Calculated properties

According to PBEsol on HSE06 geometries, the cadmium–magnesium complex (Cd(Ga)–Mg(Ga)) in alpha-gallium mononitride (charge 0, spin 1, about Cs symmetry, nucleus: Ga with 4 N at 1.93 to 1.96 Å, 5.2 Å from the atom with the most spin) (remark: the isotropic part lacks core polarization) has a ⁶⁹Ga isotropic hyperfine coupling of -21.3 MHz and a b(⁶⁹Ga) (axial hf term, A∥ = a + 2b) of 1.17 MHz. According to PBEsol on HSE06 geometries, the nitrogen–tin complex (N(O)–Sn(Ga)) in β-gallium sesquioxide in #12 (charge +1, spin 1/2, on the Ga site with 6 O at a mean 2.00 Å and the O site with 3 Ga at a mean 1.87 Å, about Cs symmetry, nucleus: Ga with 3 O at 1.82 to 1.85 Å and 1 N at 1.89 Å, 1.89 Å from the atom with the most spin, mean of 2 alike) (remark: the isotropic part lacks core polarization) has a ⁶⁹Ga isotropic hyperfine coupling of -94.9 MHz and a b(⁶⁹Ga) (axial hf term, A∥ = a + 2b) of 2.17 MHz.